Q: What does B2GP-PLYP-D3(BJ)//ωB97X-D3(BJ) give for gaseous GaCl3(AsH3) (name: (arsine)trichlorogallium) (remark: not checked against measurements; DFT may falsely share the charge between the ion's pieces)?
A: The IE_ad (cation made up of loosely associated fragments) is 9.65 eV.

Q: What does rev-vdW-DF2 on r²SCAN+rVV10 geometries give for the reaction Si-O + H2 → Si-H + H-O of one molecule with one Si-O bond in methyl-terminated OSG (SiCOH) with Me/Si ≈ 0.33 (Si<sub>30</sub>C<sub>10</sub>O<sub>55</sub>H<sub>30</sub> cell) (a single typical 1.61 Å bond between the attacked Si (bound to 4 O) and the leaving O (bound to 2 Si, bond angle 142°)) (remark: not checked against measurements; the glass is a bond-switching model)?
A: The energy of the pre-reaction complex relative to the gas-phase molecule and the bare glass is -0.11 eV.

Q: What does PBEsol on HSE06 geometries give for interstitial Al in wurtzite AlN (P63mc) (charge +2, spin 1/2, about C3v symmetry, nucleus: N with 4 Al at 1.88 to 1.90 Å, 4.72 Å from the atom with the most spin, mean of 3 alike) (remark: this charge is never the stable one; rough, as it's sensitive to the k-mesh)?
A: The isotropic hyperfine parameter A<sub>iso</sub> of ¹⁴N is 4.79 MHz and the nitrogen-14 anisotropic hyperfine parameter (A∥ − a)/2 is 0.15 MHz.

Q: What does PBEsol give for the band of the antisymmetric Ga-O stretch of OH bonded to two Ga (mixed with the skeletal bend at OH bonded to two Ga; Ga-O stretch of OH bonded to Ga; 8 modes per cell) on hydroxylated β-Ga2O3(010), with 5.8 terminal OH and 5.8 bridging OH per nm² (1.4 nm² cell) (remark: not checked against measurements; less sure, as it couples to atoms that were held)?
A: The per-cell infrared absorption intensity for light polarized normal to the surface is 14 km/mol.

Task: estimate the rev-vdW-DF2 result for SiHCl(ads) → SiH(ads) + Cl(ads) on Si-terminated RhSi(011) (MnP type, axes b < a < c) (remark: not checked against measurements).
Answer: Δ<sub>r</sub>E for separately adsorbed species -0.04 eV

Task: estimate the harmonic transition-state theory on RPBE//rev-vdW-DF2 result for SiHBr(ads) → SiH(ads) + Br(ads) on Si-terminated Mo<sub>3</sub>Si(110).
Answer: log10 k<sub>fwd</sub> (s⁻¹) at 200 °C 8.4, log10 k<sub>fwd</sub> (s⁻¹) at 300 °C 9.2, log10 k<sub>fwd</sub> (s⁻¹) at 400 °C 9.8 and log10 of the reverse rate constant in s⁻¹ at 300 °C, per site at unit coverages 9.7

Q: What does ωB97X-D3(BJ) give for gaseous ZnO (name: zinc monoxide) (remark: the neutral has a lower form)?
A: The r(Zn-O) is 1.853 Å.

Q: What does rev-vdW-DF2 give for the reaction Rh(CH2CHCH2)3(g) + 9 (CH3)2NNH2(g) → Rh(s) + 9 CH3NCH2(g) + 9 HCN(g) + 33/2 H2(g) (remark: this method missed its lab check, putting depositions too far uphill)?
A: The ΔE<sub>el</sub> for the reaction is 15.89 eV, the Gibbs free energy change at 200 °C for gaseous reactants and products each at 1 bar is -5.51 eV, the Gibbs free energy change at 300 °C for gaseous reactants and products each at 1 bar is -9.02 eV and the Gibbs free energy change at 400 °C for gaseous reactants and products each at 1 bar is -12.57 eV.